Computed values

According to r²SCAN, GaO<sub>4</sub>V in C2/m has a rms displacement at 298 K (Ga, a) of 0.069 Å, a rms displacement at 298 K (Ga, b) of 0.057 Å, a rms displacement at 298 K (Ga, c) of 0.074 Å, a rms displacement at 298 K (V, a) of 0.058 Å, a rms displacement at 298 K (V, b) of 0.068 Å and a rms displacement at 298 K (V, c) of 0.065 Å.
According to HSE06 + SOC, electrons in Ca2Ga2Se2S3 in P-3m1 has a Seebeck coefficient at 300 K (doping 1e+18 per cm³) of -304 μV/K, a Seebeck coefficient at 300 K (doping 1e+19 per cm³) of -133 μV/K and a Seebeck coefficient at 300 K (doping 1e+20 per cm³) of -27 μV/K.